Calculated properties

## Sr2MgZn3Ga4 (P-4m2)
r2SCAN results
CIE L*: 77
a* (CIELAB colour): -2
colour coordinate b*: -2
chroma (C*_ab): 2

## Hf5Ge3N (P63/mcm)
r2SCAN results
volume per atom: 16.7 Å³ per atom

## SnKCsO3 (#15)
r2SCAN with spin–orbit coupling results
r²SCAN bandgap including SOC: 2.81 eV

## Hf4Cu3SrO12 (#204)
r2SCAN results
density of states effective mass for electrons: 12 m_e
effective DOS N_c (T = 300 K): 1e+21 cm⁻³
gap to the next-higher conduction band in the same spin channel: 0.00 eV
hole eff. mass: 3.6 m_e
hole DOS effective mass: 7.3 m_e
effective DOS N_v (T = 300 K): 5e+20 cm⁻³

## Rb2Ge4O7 (#164)
r2SCAN results
Pugh's ductility index (B/G): 1.82
longitudinal speed of sound: 4.75 km s⁻¹
speed of sound (transverse waves): 2.68 km s⁻¹
average sound velocity: 2.98 km s⁻¹
T_D: 343 K
minimal lattice thermal conductivity (k_min): 0.84 W m⁻¹ K⁻¹

## Zn3Rh4Si (#139)
r2SCAN results
zz component of the Rh electric-field-gradient tensor in its principal axis system: -2.27 ×10²¹ V/m²
η of the EFG at Rh: 0.85
zz component of the Si electric-field-gradient tensor in its principal axis system: 0.09 ×10²¹ V/m²
η of the EFG at Si: 0.00

## MgCuNa2Br5 (#36)
r2SCAN+rVV10 results
energy above hull (E_hull): 43 meV per atom
cohesion energy: 3.14 eV atom⁻¹
calculated density: 3.95 g/cm^3

## FeCd2GeO4 (#1)
r2SCAN+U results
per-atom electron population of the occupied Cd(4d) states: 10
occupied Cd 4d band centre relative to the VBM: -8.50 eV
per-atom electron population of the occupied Fe(3d) states: 6.2
occupied Fe 3d band centre relative to the VBM: -4.31 eV
per-atom electron population of the occupied Ge(4s) states: 0.5
occupied Ge 4s band centre relative to the VBM: -9.07 eV

## Sn3InMg2 (#123)
r2SCAN results
remark: metallic, and in good metals electrons carry most of the heat
Pugh's ductility index (B/G): 5.38
longitudinal speed of sound: 3.14 km s⁻¹
speed of sound (transverse waves): 1.21 km s⁻¹
average sound velocity: 1.37 km s⁻¹
T_D: 140 K
minimal lattice thermal conductivity (k_min): 0.36 W m⁻¹ K⁻¹

## TlBi2Br7 (P-1)
r2SCAN+rVV10 results
average volume of thallium atoms by Bader partitioning: 32.3 Å3
average volume of bismuth atoms by Bader partitioning: 22.6 Å3
average volume of bromine atoms by Bader partitioning: 36.6 Å3

## Pd6Ba2GeB (#166)
r2SCAN results
CIE L*: 77
a* (CIELAB colour): -3
colour coordinate b*: 10
chroma (C*_ab): 10

## GaPdSb (#216)
r2SCAN results
C_abs/V of a small sphere in water (400–700 nm): 13 μm²/μm³
C_abs/V of a small sphere in water (700–1350 nm): 7.2 μm²/μm³

## Sr2Au3GaGe4 (P-4m2)
r2SCAN results
resistivity–mean free path product along the worst axis: 46.8 ×10⁻¹⁶ Ω m²

## Mn2Ge (P63/mmc)
r2SCAN results
C11: 167 GPa
C12: 91.8 GPa
C13: 20.2 GPa
C33: 189 GPa
C44: 34.9 GPa

## Ti4Nb4Mo3 (C2/m)
r2SCAN results
Drude plasma energy ħΩ_p: 3.91 eV
rms Fermi velocity ⟨v_F²⟩^(1/2): 2.94 ×10⁵ m/s
resistivity–mean free path product (ρλ): 10.4 ×10⁻¹⁶ Ω m²
lowest Drude plasma frequency: 3.10 eV
maximum plasma frequency: 4.75 eV
product of bulk resistivity and mean free path (ρ_0λ) along the optimal axis: 6.91 ×10⁻¹⁶ Ω m²

## Pd2RhMg3 (#123)
r2SCAN results
mean Bader effective charge Q_B of Mg: 1.58 e
mean Bader effective charge Q_B of Rh: -1.76 e
mean Bader effective charge Q_B of Pd: -1.49 e

## HoSO5H (#14)
r2SCAN results
conduction-band effective mass at 3° from the a axis: 1.4 m_e
electron mass 3° off the ab-plane normal: 1.7 m_e
electron effective mass along [010]: 2.5 m_e

## V3TiGe2C2 (#156)
r2SCAN results
3d-projected local density of states at the Fermi level per eV per titanium atom: 0.54
3d-projected local density of states at the Fermi level per eV per vanadium atom: 0.88
4s-projected local density of states at the Fermi level per eV per germanium atom: 0.031
4p-projected local density of states at the Fermi level per eV per germanium atom: 0.20
2p-projected local density of states at the Fermi level per eV per carbon atom: 0.065

## La2Pt4Ga3Ge (P-4m2)
r2SCAN results
remark: elastically unstable
C11: 179 GPa
C12: 76.0 GPa
C13: 127 GPa
C33: 165 GPa
C44: 40.6 GPa
C66: -5.8 GPa

## Sn3Ga2Br8 (#12), 119Sn Mössbauer spectroscopy
r2SCAN+rVV10 results
mean isomer shift δ with respect to CaSnO3 or SnO2: 4.04 mm/s

## MgCoMnO4 (P2/m)
r2SCAN+U results
hole effective mass along the b axis: 5.5 m_e
m_h* (∥ a): 9.2 m_e

## FeCoNiIr (Pmmm)
r2SCAN results
per-atom electron population of the occupied Ir(5d) states: 8.1
centroid of the occupied Ir 5d PDOS (E_F = 0): -3.26 eV

## GaZn3Ca2Ge4 (#115)
r2SCAN results
imaginary part of the dielectric constant due to interband transitions at 3 eV: 21
imaginary part of the dielectric constant due to interband transitions at 5 eV: 6.6

## LiBrO4·H2O (#15)
r2SCAN results
energy above hull (E_hull): 171 meV per atom
cohesion energy: 3.02 eV atom⁻¹
calculated density: 2.86 g/cm^3

## AlZnAg5 (#63)
r2SCAN results
average volume of silver atoms by Bader partitioning: 19.0 Å3
average volume of zinc atoms by Bader partitioning: 14.5 Å3
average volume of aluminum atoms by Bader partitioning: 10.4 Å3

## Zr4Sr3BaSe12 (#6)
r2SCAN+rVV10 shifted to the HSE06 gap results
refractive index n_a at 589 nm: 3.21
refractive index for 589 nm light polarised parallel to the c-axis: 3.28
index of refraction for b-polarized light (589 nm): 3.83

## AgBa2O2Br (#166)
r2SCAN+rVV10 results
density of states effective mass for electrons: 2.4 m_e
effective DOS N_c (T = 300 K): 9.5e+19 cm⁻³
E_CB2 − E_CB1: 1.55 eV
hole eff. mass: 6.3 m_e
hole DOS effective mass: 15 m_e
effective DOS N_v (T = 300 K): 1.5e+21 cm⁻³

## UNa2KBr6 (#146)
r2SCAN+U results
energy above hull (E_hull): 30 meV per atom
calculated density: 3.87 g/cm^3

## Ba3Au2 (R-3c)
r2SCAN results
ħω_p (intraband, unscreened): 2.01 eV
minimum unscreened plasma energy over polarizations: 1.86 eV
lowest bulk plasmon energy: 3.15 eV
width of the transparent window on the high-energy side of the plasmon: 0.35 eV
localized surface plasmon resonance quality factor −ε_1/ε_2 at 633 nm: 1.2
α_s (opaque sample): 41 %

## Sn2Zn2Mg2Ba (#166)
r2SCAN results
C11: 74.5 GPa
C12: 32.6 GPa
C13: 21.9 GPa
C33: 79.8 GPa
C44: 31.8 GPa
C14: 14.0 GPa

## Hg2BiKF8 (#47)
HSE06 results
theoretical bandgap energy: 4.03 eV

## Ti4PSe5 (#12)
r2SCAN results
mean Bader effective charge Q_B of Ti: 1.62 e
mean Bader effective charge Q_B of P: -1.73 e
mean Bader effective charge Q_B of Se: -0.95 e